DFT results

DFT (r2SCAN) predicts that O₂V in P4₂nm (transition: Curie) has an energy cost of spin disorder of 113 meV per spin, a local magnetic moment size in the magnetically disordered state relative to the ordered state of 81 % and a P(spin-disordered) − P(spin-ordered) of 0.4 GPa.
r2SCAN+D4 predicts that rhombohedral P has a calculated density of 3.30 g cm⁻³, a decomposition energy (negative if stable) of 57 meV per atom and a DOS(EF) of 0.13 per eV per atom. Measurements on P (yellow (white) phosphorus, I-43m) find a density of 1.82 g/cm³ (293 K).
r2SCAN+rVV10 predicts that BaGe₂Te₅ in I4̄2d has an enthalpy of formation of -0.52 eV per atom.
DFT (r2SCAN) predicts that Li₂N₃Zr₂ in R3̄m has an enthalpy of formation of -1.48 eV per atom.
DFT (r2SCAN) gives K5Te in Pmmn a rigidity modulus of 2 GPa and a Young's modulus of 5 GPa.
DFT (r2SCAN) predicts that Cl₃Cs₂GeI in Pnma has a magnetic moment per atom of 0.00 μ_B/atom.
r2SCAN, from the optical spectrum predicts that K₃Mo₄O₁₂ in Im3̄m has a plasma frequency of the Drude term of 4.77 eV.
r2SCAN+U gives Ba₄FeO₁₂Ru₂Sr in P4 (remark: the magnetic order is undecided) a maximum magnetic moment on an individual atom of 3.80 Bohr magnetons and a net magnetization of 0.00 T.